Calculated properties

hydroxylated α-cristobalite SiO2(101) (single silanols, 4.9 OH/nm²), band of the O-H stretch of weakly hydrogen-bonded OH bonded to Si (the lower in wavenumber of 2 such; one mode per cell) at the reacting site before the step O-HfI3* + H → O-HfI2* + HI (earlier: HfI4 binds at O-H and loses I as HI), 1.6 nm² cell; r2SCAN+rVV10; d_avg of the bonds involved in the stretching mode: 0.969 Å; Cartesian IFC between the bonded atoms in the bond direction: 44.8 eV/Å²; H···I hydrogen bond distance: 2.60 Å